ωB97X-D3(BJ) run on gas-phase oxidative-addition pathway from Co(CH2CHCH2)(CO)2 + CH3OH to CoH(CH2CHCH2)(CH3O)(CO)2 (remark: a species has a lower, rearranged form; the path may end in a higher isomer of the product) finished: Hirshfeld charge on Co in the product = 0.07 e